HfTi2Te6, sheet by r2SCAN+rVV10 => WF 4.99 eV
TaVMo(100) (No. 129), 6.2 Å film by r2SCAN+SOC => theoretical band-gap energy 0.00 eV
Sc3ZnN(110) (No. 63), 12.5 Å film by DFT-PBEsol => theoretical band-gap energy 0.00 eV
hexagonal Gd2O3 (P-3m1) by hybrid DFT (HSE06) => theoretical largest gap near E_F 5.227 eV, theoretical electronic gap between occupied and empty levels 5.227 eV, largest local magnetic moment (spin contribution) 6.850 μ_B [experiment: Gd2O3 (bixbyite, Ia-3): band gap 5.3 eV]
TiTa2NbC3 (No. 160), neutral C vacancy (V_C) (next to 3 Nb and 3 Ta), 28-atom cell, from the pure elements by DFT-PBEsol => defect formation energy 1.93 eV
Ni5SiAs (No. 123), Ge on the As site (Ge_As), 1 in 4 by DFT (r2SCAN) => lattice parameter a 3.580 angstrom, lattice parameter c 6.312 angstrom, avg. dopant–NN distance (8 neighbors) 2.351 angstrom, lattice volume change on a per-atom basis -0.122 %
IrAu2Zn5(100) (No. 139), 10.0 Å film by DFT-PBEsol (remark: doubtful: the cells may differ in a second way, such as a distortion that only some of them made, so their differences needn't come from the stated change) => WF 4.68 eV
La2Pd3Si3 (No. 59), Ag on the Pd site (Ag_Pd) (site 1 of 3), 1 in 12 by DFT (r2SCAN) => DOS within ~0.4 eV of E_F 0.535 states/eV per atom